r2SCAN + SOC predicts that trigonal CaAgIrF6 in P-31c has a hole-band spin splitting of 0.00 meV, a valence-band spin-splitting coefficient α of 0.00 eV Å, a spin-splitting energy ΔE (CB) of 0.00 meV and a linear spin-splitting coefficient of the conduction band of 0.00 eV Å.
r2SCAN + SOC predicts that monoclinic Ca2As3 in P2/c has a hole-band spin splitting of 0.00 meV, a valence-band spin-splitting coefficient α of 0.00 eV Å, a spin-splitting energy ΔE (CB) of 0.00 meV and a linear spin-splitting coefficient of the conduction band of 0.00 eV Å.
r2SCAN + SOC predicts that triclinic K2SiO2S in P-1 has a hole-band spin splitting of 0.00 meV, a valence-band spin-splitting coefficient α of 0.00 eV Å, a spin-splitting energy ΔE (CB) of 0.00 meV and a linear spin-splitting coefficient of the conduction band of 0.00 eV Å.
r2SCAN + SOC gives Cs5PS4Cl2 in Amm2 a hole-band spin splitting of 2 meV and a spin-splitting energy ΔE (CB) of 1 meV.
r2SCAN + SOC gives orthorhombic MgScO(BO3) in Pmc2_1 a hole-band spin splitting of 2 meV and a spin-splitting energy ΔE (CB) of 0.00 meV.
r2SCAN + SOC gives Y3ZrO6 in R-3 a hole-band spin splitting of 0.00 meV, a valence-band spin-splitting coefficient α of 0.00 eV Å, a spin-splitting energy ΔE (CB) of 0.00 meV and a linear spin-splitting coefficient of the conduction band of 0.00 eV Å.
r2SCAN + SOC gives monoclinic ammonium carbamodithioate in Cc a hole-band spin splitting of 3 meV and a spin-splitting energy ΔE (CB) of 0.00 meV.
r2SCAN + SOC predicts that Cs3As2Cl9 in P-3m1 has a hole-band spin splitting of 0.00 meV, a valence-band spin-splitting coefficient α of 0.00 eV Å, a spin-splitting energy ΔE (CB) of 0.00 meV and a linear spin-splitting coefficient of the conduction band of 0.00 eV Å.
r2SCAN + SOC predicts that orthorhombic CsNaSi2O5 in Pna2_1 has a hole-band spin splitting of 0.00 meV and a spin-splitting energy ΔE (CB) of 0.00 meV.
r2SCAN + SOC predicts that trigonal KCaScCl6 in P-31c has a hole-band spin splitting of 0.00 meV, a valence-band spin-splitting coefficient α of 0.00 eV Å, a spin-splitting energy ΔE (CB) of 0.00 meV and a linear spin-splitting coefficient of the conduction band of 0.00 eV Å.
r2SCAN + SOC predicts that monoclinic Rb3NaCe2Te6 in C2/m has a hole-band spin splitting of 0.00 meV, a valence-band spin-splitting coefficient α of 0.00 eV Å, a spin-splitting energy ΔE (CB) of 0.00 meV and a linear spin-splitting coefficient of the conduction band of 0.00 eV Å.
r2SCAN + SOC gives tetragonal CuC8H16S4I in I4 a hole-band spin splitting of 6 meV and a spin-splitting energy ΔE (CB) of 2 meV.
r2SCAN + SOC predicts that rhombohedral La2SF4 in R-3m has a hole-band spin splitting of 0.00 meV, a valence-band spin-splitting coefficient α of 0.00 eV Å, a spin-splitting energy ΔE (CB) of 0.00 meV and a linear spin-splitting coefficient of the conduction band of 0.00 eV Å.
r2SCAN + SOC predicts that rhombohedral AlSiS in R-3m has a hole-band spin splitting of 0.00 meV, a valence-band spin-splitting coefficient α of 0.00 eV Å, a spin-splitting energy ΔE (CB) of 0.00 meV and a linear spin-splitting coefficient of the conduction band of 0.00 eV Å.
r2SCAN + SOC gives orthorhombic CsAlTiO4 in Imm2 a hole-band spin splitting of 0.00 meV and a spin-splitting energy ΔE (CB) of 0.00 meV.
r2SCAN + SOC predicts that Tl2H2Te in R-3m has a hole-band spin splitting of 0.00 meV, a valence-band spin-splitting coefficient α of 0.00 eV Å, a spin-splitting energy ΔE (CB) of 0.00 meV and a linear spin-splitting coefficient of the conduction band of 0.00 eV Å.